compound  space group  case  theory  remark  result  observed
wurtzite silicon carbide  -  -  GGA-PBEsol  -  a-axis lattice constant 3.075 Å; cell parameter along the c axis 5.047 Å; mass density 3.221 g/cm3; average nearest-neighbor distance 1.883 Å; shortest distance between non-H atoms 1.883 Å  a = 3.081, c = 5.039 Å (α, wurtzite), density 3.2 g/cm³ (2H wurtzite, single crystal, X-ray density, X-ray diffraction)
monoclinic Zr2TiN3  #10  neutral zirconium vacancy (site 3 of 3), 24 atoms per supercell  r²SCAN  -  density of electronic states g(E) within roughly 0.4 eV on either side of the Fermi level 0.333 states/eV per atom  -
B2 TiRu  #221  (110) face, film thickness 10.9 Å  GGA-PBE  -  average nearest-neighbor distance 2.618 Å; film thickness measured between the outermost atomic centers 8.742 Å; min. internuclear distance 2.541 Å  -
trigonal WMoSeTe3  #156  chlorine substituting for selenium, substitution level 1/4  optB88-vdW  doubtful: it includes the strain energy of another functional's geometry  substitutional energy 0.40 eV  -